When Al1 Hf6 Ni1 Sb1 (space group P-6, #174) is calculated with DFT (r2SCAN), the energy relative to competing phases is 3 meV atom⁻¹ and the density of states at the Fermi level is 0.60 per eV per atom. When Hf3 P1 (space group Cmcm, #63) is calculated with DFT (r2SCAN), the energy relative to competing phases is 11 meV atom⁻¹ and the density of states at the Fermi level is 0.53 per eV per atom. We ran DFT (r2SCAN) on O10 Zr9 (space group Amm2, #38) and found that its energy relative to competing phases is 39 meV atom⁻¹.